With CCSD(T) with a fixed core hole on r2SCAN+rVV10 geometries, we obtain for an N atom (bonded to 2 C) of gaseous N-methylmethanimine (MeNCH2) (isolated molecular species) a core-level N 1s binding-energy shift (relative to N bonded to 3 H in gaseous NH3) of -0.28 eV. With PBEsol on r2SCAN geometries, we obtain for Zn$_\text{i}$ migration in vanadium nitride [P$\bar{6}$m2] (remark: not checked against measurements) a migration barrier (in all three dimensions) of 2.53 eV and a solution energy at the highest saddle (against bulk Zn) of 12.37 eV. With PBE0-D3(BJ) on r2SCAN+rVV10 geometries, we obtain for the reaction Si-C + H2 → Si-H + H-C of one molecule with one Si-C bond in a-SiCN:H (21 at.% H, Si$_{46}$N$_{32}$C$_{26}$H$_{28}$) (scission of a representative 1.91 Å bond, with 2 N and 2 C around the attacked silicon and 1 H and 3 Si around the leaving carbon, whose other bonds lie 97°, 112° and 127° from it) (remark: the same calculation in r2SCAN+rVV10 missed its lab check on reaction energies; the glass is a bond-switching model; this glass's gap and easiest reactions may be those of defects) a reaction energy (from the free gas and the empty glass, negative if favourable) of 1.48 eV. Calculations on the complex formed by zirconium replacing hafnium and niobium replacing hafnium in monoclinic hafnium oxide (charge +1, atom: Zr with 7 O at 2.04 to 2.25 Å, part of the defect) with PBEsol ΔSCF on r2SCAN geometries (remark: such values missed their lab check, which had only other elements) yield a core-level Zr 3d binding-energy shift (relative to Zr on Hf's site at charge 0) of 0.24 eV. With DFT (PBEsol), we obtain for the band of the symmetric Mo-F stretch of F bonded to Mo (one mode per cell) at the reacting site after the step O-H* + O-MoF5* → (O)2MoF4* + HF (earlier: MoF6 binds at O-H and loses F as HF) on hydroxylated α-Al2O3(0001), with 15.3 bridging OH per nm² (1.4 nm² cell) (remark: the product may have lower forms) a mean length of the stretching bonds of 1.885 Å. Calculations on the band of the rock of CH3 bonded to N (the 3rd highest in wavenumber of 3 such; 4 modes per cell) at the reacting site after the step O-H* + HfCp(NMe2)3 → O-Hf(C5H5)(NMe2)2* + HNMe2 on low-cristobalite SiO$_{2}$(101) (single-silanol coverage: 4.9 nm⁻²) (1.6 nm² per periodic cell) with DFT (PBEsol) (remark: such values missed their lab check in r2SCAN+rVV10; the product may have lower forms) yield a harmonic wavenumber (intensity-weighted mean) of 1038 cm-1. With rev-vdW-DF2, we obtain for the reaction Ir(CH2CHCH2)* → Ir(CH2CHCH)* + H* on Si-terminated IrSi(011) (axes b < a < c) precovered with 15.3 Si per nm² (1.57 nm² cell) (remark: this method missed its lab check on clean surfaces' barriers; the surface itself rearranges; an adsorbed state may be short-lived; the layer is metastable) an activation barrier from the adsorbed reactant of 2.38 eV. With rev-vdW-DF2, we obtain for the transfer of one hydrogen atom from Si$_{3}$H$_{8}$* to the surface, leaving SiH$_{3}$SiH$_{2}$SiH$_{2}$*, on CoSi(100) (Co/Si-terminated, 3.4 preadsorbed CH$_{2}$CHCH$_{2}$/nm²) (slab cell with a surface area of 1.17 nm²) (remark: this method missed its lab check on clean surfaces' barriers; the layer rearranges into a higher form than its reference, and a lower one may exist; it may split as it lands) an activation barrier from the adsorbed reactant of 0.06 eV. With rev-vdW-DF2, we obtain for the reaction Rh(C2H4)2(acac)* + O* → Rh(C2H4)2* + CH3C(O)2CHC(CH3)O* on Rh(111) precovered with 7.6 O per nm² (1.57 nm² cell, acac: acetylacetonate) (remark: this method missed its lab check on clean surfaces' barriers; the layer has a lower arrangement that the search missed; the barrier may be too high, as the path starts above the reactants' lowest state; the layer rearranges into a higher form than its reference, and a lower one may exist; the search may have missed a lower arrangement of the layer; the barrier may be too low, as DFT didn't follow the whole path; DFT didn't follow the whole path) an activation barrier from the separately adsorbed reactants of 1.82 eV. Calculations on an O atom (bonded to 1 Hf at 2.06 Å and 3 W at 2.08 to 2.19 Å; 2.9 Å from the defect's centre; 1.3 Å outside the electrode's outer plane) at C on O's site (1.5 Å outside the electrode's outer plane) in a stack of m-HfO$_{2}$(010) between two W(110) contacts (5.6 extra O/nm²) with LAK ΔSCF on r2SCAN geometries (remark: atoms' shifts narrowly missed their lab check; one small model of the interface; the shift's zero is unsure by a few tenths of an eV) yield a core-level O 1s binding-energy shift (relative to the mean line 3 to 5.5 Å from the metal in the monoclinic HfO2(010) without the defect) of 0.36 eV. With HSE06 hybrid DFT, we obtain for copper replacing yttrium in cubic yttrium oxide (charge +1, spin 1/2, on the Y site with 6 O at a mean 2.28 Å, about C1 symmetry, nucleus: O with 4 Y at 2.28 to 2.37 Å, 2.7 Å from the atom with the most spin) a net p spin on the atom (in its PAW sphere) of 0.097 electrons. With r2SCAN-D4//ωB97X-D3(BJ), we obtain for the pre-reaction complex of the gas-phase ligand exchange HfH(CH$_{3}$O)$_{3}$ + BH$_{3}$ → HfH$_{2}$(CH$_{3}$O)$_{2}$ + BH$_{2}$OCH$_{3}$ (multiplicity = 1) (remark: not checked against measurements) an enthalpy at 298 K relative to the separated reactants of -218.5 kJ/mol.